non-crystalline Si3N4 with 4.3 surface NH2 and 4.3 surface NH per square nanometer, reaction Mo(C6H6)2 → Mo(C6H6)* + C6H6, 1.16 nm² supercell | HSE06-D3(BJ)//r²SCAN+rVV10 (remark: r2SCAN+rVV10 missed its lab check on barriers; a lower path may exist; a structure isn't fully relaxed; its edge-sharing tetrahedra may be unusually reactive; one patch of a glass that a learned potential made; the saddle may be that of another motion; the slab has a lower form) | apparent activation energy relative to the separated reactants: 1.08 eV
clean (111) facet of Cu, reaction Hf(OtBu)4 → C16H35HfO4* + H* (by C-H scission; Hf(OtBu)4 = tetrakis(tert-butoxo)hafnium) at a full inhibitor layer of pyridine (bound by pyridine → C5H4N* + ½ H2; 4.7 per nm²), less one molecule per cell,, 1.48 nm² supercell | r²SCAN+rVV10 (remark: not checked against measurements) | apparent activation energy relative to the separated reactants: 0.81 eV | activation barrier from the adsorbed state: 1.78 eV | inhibitor-induced shift in transition-state energy (inhibited minus uninhibited surface, each at its best site): 1.15 eV | ΔE, separated reactants → adsorbed products: 0.40 eV
clean (110) facet of W, reaction [C4H10O3P]H* + Hf(NEtMe)4 → [C4H10O3P]Hf(NEtMe)3* + HNEtMe (Hf(NEtMe)4 = tetrakis(ethylmethylamido)hafnium) at a full inhibitor layer of butylphosphonic acid (bound by BuPO3H2 → PC4H10O3* + ½ H2; 5.4 per nm²), less one molecule per cell,, 1.48 nm² supercell | rev-vdW-DF2//r²SCAN+rVV10 (remark: not checked against measurements; a higher saddle may lie on the way; an unconfirmed saddle; the reference layer relaxed to a lower form) | apparent activation energy relative to the separated reactants: 0.54 eV | activation barrier from the adsorbed state: 1.15 eV
amorphous Al2O3 with 7.2×10¹⁴ OH/cm², reaction O-H* + MoCl5 → O-MoCl4* + HCl at a full inhibitor layer of pyrrole (bound by pyrrole + OH* → C4H4N* + H2O; 2.7 per nm²), 1.11 nm² supercell | r²SCAN+rVV10 (remark: not checked against measurements; from a constrained structure, not a true saddle; one patch of a glass that a learned potential made; the slab has a lower form; the true top may be higher) | apparent activation energy relative to the separated reactants: -0.98 eV | activation barrier from the adsorbed state: 0.53 eV | inhibitor-induced shift in transition-state energy (inhibited minus uninhibited surface, each at its best site): 0.33 eV
amorphous SiO2 with 4.1×10¹⁴ OH/cm², reaction [C2H3O2]* + Ru(acac)3 → acac* + [C2H3O2]Ru(acac)2 (Ru(acac)3 = tris(acetylacetonato)ruthenium) at a full inhibitor layer of acetic acid (bound by AcOH + OH* → C2H3O2* + H2O; 3.4 per nm²), less one molecule per cell,, 1.45 nm² supercell | HSE06-D3(BJ)//r²SCAN+rVV10 (remark: not checked against measurements; one patch of a glass that a learned potential made; the slab has a lower form) | apparent activation energy relative to the separated reactants: 1.19 eV | ΔE, separated reactants → adsorbed products: 0.55 eV | ΔE_rxn (separated reactants → separated products): 1.04 eV
bare Ru(0001), reaction [C5H6O2]H* + AlMe2(OiPr) → [C5H6O2]AlMe(OiPr)* + CH4 (AlMe2(OiPr) = isopropoxodimethylaluminium) at a full inhibitor layer of acetylacetone (enol) (bound by Hacac → C5H7O2* + ½ H2; 2.5 per nm²), 1.57 nm² cell | rev-vdW-DF2//r²SCAN+rVV10 (remark: not checked against measurements) | apparent activation energy relative to the separated reactants: 0.15 eV | activation barrier from the adsorbed state: 1.36 eV | ΔE, separated reactants → adsorbed products: -2.83 eV | ΔE_rxn (separated reactants → separated products): -2.55 eV
clean (110) facet of Mo, reaction Ru(tmm)(CO)3 → Ru(tmm)(CO)3* (between the inhibitors; Ru(tmm)(CO)3 = tricarbonyl(trimethylenemethane)ruthenium) at a full inhibitor layer of bis(dimethylamino)dimethylsilane (bound by SiMe2(NMe2)2 → SiC6H17N2* + ½ H2; 2.0 per nm²), 1.54 nm² supercell | optB88-vdW//r²SCAN+rVV10 (remark: not checked against measurements; the inhibitors move aside, over an unknown barrier; the top may be a constrained point on the way into the layer) | apparent activation energy relative to the separated reactants: -0.35 eV | activation barrier from the adsorbed state: 0.24 eV
clean (0001) facet of Co, reaction HfCl4 → HfCl4* (between the inhibitors) at a full inhibitor layer of (dimethylamino)trimethylsilane (bound by SiMe3(NMe2) → SiC5H14N* + ½ H2; 2.0 per nm²), 1.47 nm² supercell | r²SCAN+rVV10 (remark: not checked against measurements; the inhibitors move aside, over an unknown barrier; the top may be a constrained point on the way into the layer) | apparent activation energy relative to the separated reactants: -0.51 eV | activation barrier from the adsorbed state: 0.12 eV